| Compound | Case | Theory | Remark | In 1s binding energy shift without final-state effects, relative to the In average in the defect-free film [eV] | ΔE_B(In 1s, initial state) with respect to the same site in the defect-free cell [eV] |
|---|---|---|---|---|---|
| amorphous In-Ga-Zn-O (In:Ga:Zn = 1:4:1) | In atom (bonded to 6 O; 2.82 Å from the defect) at interstitial H (charge +1; as a hydroxyl; nearest metals Ga at 2.3 Å, In at 2.8 Å, Ga at 3.0 Å, Zn at 3.1 Å and Ga at 3.2 Å) | DFT (r2SCAN) | not checked against measurements; a learned potential made the glass; includes a lasting rearrangement of the glass; without the cell's charged background, about 0.2 eV higher per unit of positive charge; with the core hole its sign may differ | -0.18 | 0.13 |
| amorphous ternary oxide containing indium and zinc in a mole ratio of 1 to 2 | In atom (bonded to 5 O; 3.88 Å from the defect) at an O vacancy (charge 0; the missing O was bonded to 1 In and 3 Zn; nearest metals Zn at 1.5 Å, Zn at 1.7 Å, Zn at 1.8 Å, In at 2.8 Å and In at 2.9 Å) | DFT (r2SCAN) | not checked against measurements; a learned potential made the glass; with the core hole its sign may differ | 0.06 | 0.04 |
| amorphous ternary oxide containing indium and gallium in a mole ratio of 1 to 5 | In atom (bonded to 5 O; 3.13 Å from the defect) at interstitial H (charge +1; as a hydroxyl; nearest metals Ga at 2.3 Å, Ga at 2.5 Å, Ga at 2.7 Å, In at 2.9 Å and In at 3.1 Å) | DFT (r2SCAN) | not checked against measurements; a learned potential made the glass; without the cell's charged background, about 0.2 eV higher per unit of positive charge; with the core hole its sign may differ | 0.48 | 0.36 |
| amorphous In-Ga-Zn-O (In:Ga:Zn = 10:1:1) | In atom (bonded to 5 O; to 6 O without the defect; 2.25 Å from the defect) at an O vacancy with one H 2.5 Å away (charge -1; as H on metal; the missing O was bonded to 2 In and 1 Ga; the metals nearest to the vacant site are In at 1.4 Å, Ga at 1.6 Å, In at 2.2 Å, In at 3.2 Å and In at 3.5 Å) | DFT (r2SCAN) | not checked against measurements; a learned potential made the glass; metals trap two of the electrons, and in HSE06 such forms are almost never as stable as charge +1; without the cell's charged background, about 0.2 eV higher per unit of positive charge; with the core hole its sign may differ | 0.47 | 0.41 |
| amorphous In-Ga oxide (In:Ga = 2:1) | In atom (bonded to 7 O; 3.17 Å from the defect) at interstitial H (charge -1; as H on metal; nearest metals Ga at 1.6 Å, In at 2.1 Å, In at 2.6 Å, In at 3.2 Å and In at 3.5 Å) | DFT (r2SCAN) | not checked against measurements; a learned potential made the glass; usually not the lowest form at this charge; without the cell's charged background, about 0.2 eV higher per unit of positive charge; with the core hole its sign may differ | -0.30 | -0.33 |
| amorphous In-Ga-Zn-O (In:Ga:Zn = 3:1:1) | In atom (bonded to 4 O; to 6 O without the defect; 2.28 Å from the defect) at an O vacancy holding one H (charge +1; as H on metal; the missing O was bonded to 2 In, 1 Ga and 1 Zn; nearest metals Ga at 1.7 Å, In at 2.2 Å, In at 2.3 Å, Zn at 2.7 Å and Ga at 3.2 Å) | DFT (r2SCAN) | not checked against measurements; a learned potential made the glass; includes a lasting rearrangement of the glass; without the cell's charged background, about 0.2 eV higher per unit of positive charge; with the core hole its sign may differ | 0.70 | 0.36 |
| amorphous In-Ga-Zn-O (In:Ga:Zn = 3:2:1) | In atom (bonded to 6 O; 3.39 Å from the defect) at an O vacancy (charge +2; the missing O was bonded to 1 In and 2 Ga; nearest metals In at 2.3 Å, Ga at 2.3 Å, Ga at 2.4 Å, In at 2.9 Å and In at 3.4 Å) | DFT (r2SCAN) | not checked against measurements; a learned potential made the glass; includes a lasting rearrangement of the glass; without the cell's charged background, about 0.2 eV higher per unit of positive charge; with the core hole its sign may differ | -0.27 | 0.03 |
| amorphous ternary oxide containing indium and zinc in a mole ratio of 5 to 1 | In atom (bonded to 5 O; to 6 O without the defect; 2.68 Å from the defect) at an O vacancy (charge +2; the missing O was bonded to 4 In; nearest metals In at 2.4 Å, In at 2.4 Å, In at 2.6 Å, In at 2.7 Å and In at 3.6 Å) | DFT (r2SCAN) | not checked against measurements; a learned potential made the glass; without the cell's charged background, about 0.2 eV higher per unit of positive charge; with the core hole its sign may differ | 0.41 | -0.07 |
| amorphous ternary oxide containing indium and zinc in a mole ratio of 2 to 1 | In atom (bonded to 5 O; to 6 O without the defect; 2.24 Å from the defect) at an O vacancy with one H 3.8 Å away (charge -1; as H on metal; the missing O was bonded to 3 In and 1 Zn; the metals nearest to the vacant site are Zn at 1.8 Å, In at 1.8 Å, In at 2.2 Å, Zn at 2.9 Å and In at 3.2 Å) | DFT (r2SCAN) | not checked against measurements; a learned potential made the glass; it may ionize in a larger cell; metals trap two of the electrons, and in HSE06 such forms are almost never as stable as charge +1; without the cell's charged background, about 0.2 eV higher per unit of positive charge; with the core hole its sign may differ | -0.03 | 0.15 |
| a-InGaZnO4 obtained at a quenching rate of 3 K ps⁻¹ | In atom (bonded to 6 O; to 5 O without the defect; 3.89 Å from the defect) at an O vacancy with one H 2.2 Å away (charge -1; as H on metal; the missing O was bonded to 1 In, 1 Ga and 2 Zn; the metals nearest to the vacant site are Ga at 1.7 Å, Zn at 1.8 Å, Zn at 2.3 Å, In at 2.4 Å and Zn at 2.9 Å) | DFT (r2SCAN) | not checked against measurements; a learned potential made the glass; metals trap two of the electrons, and in HSE06 such forms are almost never as stable as charge +1; without the cell's charged background, about 0.2 eV higher per unit of positive charge; with the core hole its sign may differ | 0.41 | -0.18 |